Simulation summary

When hexagonal Cs3AgO (space group P6_3/mmc) is calculated with SevenNet-0+D3(BJ) (machine-learned potential), the formation energy is -0.61 eV per atom.

When tetragonal SrNiSnN (space group P4/nmm) is calculated with DFT (PBEsol), the formation energy is -0.45 eV per atom.

When tetragonal LaSeF is calculated with DFT (PBEsol), the formation energy is -3.03 eV per atom.

We ran SOGGA on BeZn4S5 (space group I-4m2) and found that its formation energy is -0.81 eV per atom.

When orthorhombic HfMo3CN3 (space group Amm2) is calculated with TM (remark: doubtful: it includes the strain energy of another functional's geometry), the formation energy is -0.58 eV per atom.

When TlSeS (space group P21/c) is calculated with PET-OMat-S (machine-learned potential), the formation energy is -0.02 eV per atom.

We ran r2SCAN meta-GGA on Ni3Al2Sn (space group P-3m1) and found that its formation energy is -0.41 eV per atom.

When rhombohedral CaMgTi2O6 (space group R3) is calculated with SOGGA, the formation energy is -3.08 eV per atom.

We ran DFT (PBEsol) on orthorhombic W3Rh5 (space group Amm2) and found that its formation energy is -0.23 eV per atom.

When MgYAlPb2 (space group P3m1) is calculated with vdW-DF3-opt1, the formation energy is -0.20 eV per atom.

We ran HSE06 hybrid DFT on monoclinic Rh3Cu6InSn2 (space group C2/m) and found that its formation energy is -0.27 eV per atom.

We ran r²SCAN+rVV10 on Cs6H4IBr (space group C2/m) and found that its formation energy is -0.87 eV per atom.